First-principles data

NiRhGaAl [Pmmm, #47]
functional: r²SCAN
volume-specific absorption cross-section σ_abs/V of a small sphere in H₂O (400–700 nm): 20 μm²/μm³
volume-specific absorption cross-section σ_abs/V of a small sphere in H₂O (700–1350 nm): 7.4 μm²/μm³

BaSr2CaS4 [P2/m, #10]
functional: HSE
calculated bandgap energy: 3.3 eV

SrSnTa2O7 [I-4m2, #119]
functional: r²SCAN shifted to the HSE06 gap
ordinary refractive index at 589 nm: 2.25
refractive index n_c at 589 nm: 2.31

LiAm(CO3)2 [C2/c, #15]
functional: r²SCAN
calculated bandgap energy: 0.6 eV

CuPt-ordered InGaSb2 [R3m]
functional: r²SCAN+rVV10
abs(C_Q) for Ga: 3.91 MHz
position of the highest-frequency peak in the gallium NQR spectrum: 1.96 MHz

YCo2Ge2 [P4/nmm, #129]
functional: r²SCAN
DOS at the Fermi level: 0.60 per eV per atom

IrHBr4 [C2/c, #15]
functional: r²SCAN+rVV10
electron effective mass m*: 1.50 m_0

Ba3SbP [Cmmm, #65]
functional: r²SCAN with spin–orbit coupling
hole-band spin splitting: 0.00 meV
linear-in-k valence-band spin-splitting parameter: 0.00 eV Å
SOC-induced conduction-band spin splitting: 0.00 meV
CB spin-splitting coefficient α: 0.00 eV Å

ScIr4CuGa2 [P4/mmm, #123]
functional: r²SCAN
reflectivity (450 nm): 55 %
reflectivity (550 nm): 48 %
reflectivity (633 nm): 47 %
reflectivity (650 nm): 47 %

MgZn3Sb3 [R-3]
functional: r²SCAN
real part of the dielectric function at 633 nm: 12
ε″(633 nm): 9.6

Cu12Zn3Ge [P4/mmm]
functional: r²SCAN
colour parameter L*: 87
redness (a*): 3
b*: 15
C*: 16

Ca2ZrF8 [I-42m, #121]
functional: r²SCAN
basal-plane hole effective mass: 13 m_0
m_h* along c: 28 m_0

Rb3Ag2VBr9 [P-3m1, #164]
functional: r²SCAN+U+rVV10
volume per atom: 30 Å³/atom

Zn3PBr2Cl [Pm, #6]
functional: r²SCAN+rVV10
hole eff. mass (b direction): 0.18 m_0
hole effective mass m_h* at 18° to the [10−1] axis: 2.5 m_0
hole effective mass m_h* at 21° to the [101] axis: 2.7 m_0

Y3MgCu3 [Cmcm, #63]
functional: r²SCAN
free-carrier plasma energy without interband screening: 3.34 eV
minimum unscreened plasma energy over polarizations: 2.18 eV
ħω of the lowest plasmon: 12.56 eV
quasi-static Q_LSPR (−ε_1/ε_2) at 633 nm: 1.0
solar absorptance of an opaque sample: 33 %
daylight transmittance of a 10 nm film: 40 %

La2Ag3Au2 [C2/m, #12]
functional: r²SCAN
maximum ρλ over the transport axes: 27.4 ×10⁻¹⁶ Ω m²